{"compound": "Co in fcc Ir at the Σ = 11 symmetric tilt boundary, GB plane (113), rotation axis [1-10]", "system": "Γ = 1/0.86 atoms/nm²", "method": "DFT (r2SCAN)", "remark": "not checked against measurements; may not be fully relaxed", "energy change on moving the solute from a substitutional site in bulk Ir to its most stable site on either fracture surface [eV]": -0.36}
{"compound": "Ti at the coincidence interface between Ir(111) and Ti-terminated TiN(111)", "system": "areal solute density 1/1.02 nm⁻², commensurate 16:13 surface cells, θ = 13.9°, ε(TiN) = 0.8%, 0.8%", "method": "DFT (r2SCAN)", "remark": "not checked against measurements; an idealized interface, with no sites tried inside the TiN; the conductor would break within itself first", "E_seg,FS (solute, bulk Ir substitutional site to Ir fracture surface, negative if bound) [eV]": -0.31}